Calculated properties

As23Ir8P (Pm)
functional: r²SCAN
shear modulus: 98 GPa
Young's modulus: 240 GPa

Li4Ni3O16Sb3V2 (Cm)
functional: r2SCAN+U
shear modulus: 61 GPa
Young's modulus: 157 GPa

rubidium tetraperoxoniobate (I-42m)
functional: r2SCAN+rVV10
shear modulus: 17 GPa
Young's modulus: 46 GPa

Hf3N4Zr (P63/mmc)
functional: GGA-PBEsol
shear modulus: 172 GPa
Young's modulus: 429 GPa

GaLiSe4Zn2 (I-42m)
functional: r²SCAN
shear modulus: 25 GPa
Young's modulus: 65 GPa

BaCdGeTe4 (Ama2)
functional: r2SCAN+rVV10
shear modulus: 13 GPa
Young's modulus: 33 GPa

Ni2P3V4 (Amm2)
functional: r²SCAN
shear modulus: 110 GPa
Young's modulus: 277 GPa

LaMoO4 (C2/c)
functional: r2SCAN+U
shear modulus: 55 GPa
Young's modulus: 144 GPa

BaMg6Zn4 (P-6m2)
functional: r²SCAN
shear modulus: 30 GPa
Young's modulus: 72 GPa

Mg5SSe4 (Immm)
functional: r2SCAN+rVV10
shear modulus: 50 GPa
Young's modulus: 121 GPa

Ag2ZnSnTe2Se2 (C2)
functional: r2SCAN+rVV10
shear modulus: 14 GPa
Young's modulus: 39 GPa

NaLi2CrO4 (I-42m)
functional: r2SCAN+U
shear modulus: 26 GPa
Young's modulus: 67 GPa

BiMgZr (P4/nmm)
functional: r²SCAN
shear modulus: 37 GPa
Young's modulus: 95 GPa

MgRhSn4 (I4/mcm)
functional: r²SCAN
shear modulus: 24 GPa
Young's modulus: 65 GPa

Al7Zn5 (Pmm2)
functional: r²SCAN
shear modulus: 32 GPa
Young's modulus: 87 GPa

AgCa2Pt2 (Immm)
functional: r²SCAN
shear modulus: 30 GPa
Young's modulus: 81 GPa

Fe2Ga3Mn4 (P-3m1)
functional: r²SCAN
shear modulus: 43 GPa
Young's modulus: 113 GPa

Mg3(AsO4)2 (R-3m)
functional: r²SCAN
shear modulus: 81 GPa
Young's modulus: 202 GPa

Na3MoN3 (Cc)
functional: r2SCAN+rVV10
shear modulus: 29 GPa
Young's modulus: 76 GPa

Fe3Zn5 (Cmmm)
functional: r²SCAN
shear modulus: 55 GPa
Young's modulus: 144 GPa

As3Ca2Pt7Ti (I-4m2)
functional: r²SCAN
shear modulus: 45 GPa
Young's modulus: 123 GPa

WCd3Zn4Sn8Sb16 (I-4)
functional: r2SCAN+rVV10
shear modulus: 22 GPa
Young's modulus: 56 GPa

CrNi7O16 (P-3m1)
functional: r2SCAN+U+rVV10
shear modulus: 51 GPa
Young's modulus: 128 GPa

Rh3Sn2Tb (P-3m1)
functional: GGA-PBEsol
shear modulus: 35 GPa
Young's modulus: 97 GPa